Calculated properties

With DFT (r2SCAN), we obtain for the (110) surface of HfZrAuAg intermetallic in #99 (4.9 Å slab) an electron work function of 4.1 eV.
With hybrid DFT (HSE06), we obtain for the (110) surface of Pt3PdNi4 in P4mm (7.6 Å film) (remark: doubtful) an electron work function of 4.7 eV.
Calculations on the (100) surface of niobium rhodium arsenide NbRhAs₂ in #62 (8.5 Å slab) with mBEEF yield an electron work function of 4.8 eV.
Calculations on the TiSiGe(010) surface in #43 (4.3 Å slab) with DFT-PBEsol yield an electron work function of 4.2 eV.
With hybrid DFT (HSE06), we obtain for the (112̄0) surface of TiPd₄Al₃ intermetallic in #166 (4.3 Å slab) an electron work function of 4.7 eV.
With DFT (r2SCAN), we obtain for the UOSe(100) surface in #129 (3.8 Å slab) (remark: doubtful) an electron work function of 4.5 eV.
Calculations on a sheet of Hf2Ta2S3Se5 in Pm (2 layers) with rev-vdW-DF2 (remark: doubtful) yield an electron work function of 5.3 eV.
With r²SCAN+SOC, we obtain for the (110) surface of titanium telluride Ti₃Te₄ in #12 (3.6 Å slab) an electron work function of 4.4 eV.
Calculations on the (001) surface of CrPd₂Au₆ intermetallic in #12 (12.1 Å slab) with DFT (LDA) (remark: not the ground state) yield an electron work function of 5.3 eV.
With hybrid DFT (HSE06), we obtain for the (101) surface of iron silicide Fe₈Si in #139 (6.2 Å slab) an electron work function of 4.0 eV.
With DFT (LDA), we obtain for the (001) surface of Ta4Nb in I4/m (11.5 Å film) an electron work function of 4.0 eV.
Calculations on the (0001) surface of CrPd₃Cu₃ intermetallic in #176 (4.4 Å slab) with DFT (r2SCAN) (remark: not the ground state) yield an electron work function of 4.9 eV.
With r²SCAN+SOC, we obtain for the (112̄0) surface of Mg₃Y₄Bi intermetallic in #166 (13.3 Å slab) an electron work function of 3.6 eV.
Calculations on the (101̄0) surface of Sc₃RhIn₃Sn₂ intermetallic in #189 (12.7 Å slab) with HISS yield an electron work function of 3.8 eV.
Calculations on the (110) surface of magnesium gallium nitride Mg₄Ga₂N in #141 (7.5 Å slab) with DFT (r2SCAN) yield an electron work function of 3.7 eV.
With hybrid DFT (HSE06), we obtain for the (10-10) surface of Au2Cu in P-62m (6.5 Å film) an electron work function of 4.9 eV.
With DFT-PBEsol, we obtain for the (101) surface of hafnium antimonide HfSb₂ in #140 (6.8 Å slab) an electron work function of 4.4 eV.
Calculations on the (001) surface of PdAu₂Al₆ intermetallic in #71 (6.3 Å slab) with HSEsol+SOC yield an electron work function of 4.6 eV.
Calculations on a (101̄0)-cut slab of palladium gold antimonide PdAuSb₂ (around 15 Å in thickness) with hybrid DFT (HSE06) yield an electron work function of 4.7 eV.
With v2-sregTM, we obtain for the (100) surface of calcium lanthanum nitride Ca₅LaN₄ in #12 (7.6 Å slab) an electron work function of 3.2 eV.
Calculations on the (010) surface of Y2NiGe6 in Amm2 (4.0 Å film) with DFT-PBEsol yield an electron work function of 4.5 eV.
Calculations on the (110) surface of nickel vanadium oxide NiVO₄ in #15 (4.5 Å slab) with BLYP yield an electron work function of 6.6 eV.
Calculations on the (001) surface of Ir₅Rh₄ intermetallic in #71 (5.7 Å slab) with DFT-PBEsol yield an electron work function of 5.3 eV.
With vdW-DF2, we obtain for the (101) surface of Ti₂TaNi₂Al₅ intermetallic in #127 (7.1 Å slab) an electron work function of 4.3 eV.
Calculations on a (0001) film of Pt2AuSn4 (about 9 Å thick (on the ordered crystal's own axes)) with DFT-PBEsol yield an electron work function of 4.0 eV.
Calculations on a sheet of TaMoS4 in Pmma (3 layers) with HSE06+D3(BJ) yield an electron work function of 6.2 eV.
Calculations on the (001) surface of AgCu₃In intermetallic in #2 (18.2 Å slab) with N12 yield an electron work function of 4.0 eV.
With DFT-PBEsol, we obtain for the (100) surface of Mg₂LaPt₂ intermetallic in #139 (8.1 Å slab) an electron work function of 3.6 eV.
Calculations on a (001)-cut slab of CoNi₂Al₂ intermetallic (thickness t ≈ 7 Å (ordered-cell indices), Cu substitution at the outermost Ni sites) with TASK yield an electron work function of 4.2 eV.
Calculations on a (110)-cut slab of nickel copper antimonide Ni₂CuSb (around 10 Å in thickness) with hybrid DFT (HSE06) yield an electron work function of 4.7 eV.
Calculations on a free-standing 2D crystal of hafnium niobium selenide HfNb₂Se₆ in #12 (layer count 2) with HISS yield an electron work function of 5.5 eV.
With DFT (r2SCAN), we obtain for the (10-10) surface of Mn5Ir in P-62m (15.1 Å film) an electron work function of 4.4 eV.